| formula | symmetry | system | method | remark | result |
|---|---|---|---|---|---|
| AgAlSSe | R3m | -3% biaxial strain in the (0001) plane | PBE | without LO-TO splitting | maximum zone-center phonon frequency (no LO-TO splitting) 531 cm^-1 |
| GaAl3Sb4 | P-4m2 | - | GW (G₀W₀@PBE) | - | theoretical band gap E_g 1.39 eV |
| K3MgMn2F9 | P4/mmm | - | r2SCAN | - | magnetic moment per atom 0.00 μ_B/atom |
| ZrGa2-type TiAl2 | - | - | PBEsol | - | density of states N(E) averaged over approximately E_F ± 0.2 eV 0.449 states/eV per atom |
| AuGeN | P6_3mc | - | MS2 | - | density of states N(E) averaged over approximately E_F ± 0.2 eV 0.194 states/eV per atom |
| FePd3 | P4/mmm | - | PBEsol | not the ground state | bare in-plane plasma frequency ω_p,ab 7.131 eV; free-carrier plasma energy in the c direction 5.037 eV; (ρλ)_avg over directions 7.266 10⁻¹⁶ Ω m²; bulk resistivity × MFP, basal plane 5.788 10⁻¹⁶ Ω m²; ρλ along the c-axis 14.84 10⁻¹⁶ Ω m²; ν_H 0.327 |
| Mo2SSe3 | - | isolated sheet | PBEsol | doubtful | valence band maximum below the vacuum level 5.33 eV |
| CdSnS2 | R3m | uniaxial strain ∥ [1-100]: -1.5% | r2SCAN+rVV10 | - | orientationally averaged effective hole mass (harmonic average) 0.502 m_e; E_strain 0.736 meV/atom; longitudinal stress in uniaxial tension (+) or compression (−) -0.517 GPa |
| Fe2Co3Cu3 | P4mm | - | SevenNet-0 (machine-learned potential) | - | formation enthalpy 0.11 eV per atom |
| face-centered cubic nickel | - | - | EAM (force field) | - | total energy with respect to the body-centered cubic phase -112.0 meV/atom |
| GeSSe | P3m1 | - | r2SCAN | - | density of states N(E) averaged over approximately E_F ± 0.2 eV 0.114 states/eV per atom |
| ZnCl2 | - | sheet | WC | - | formation enthalpy -1.16 eV per atom |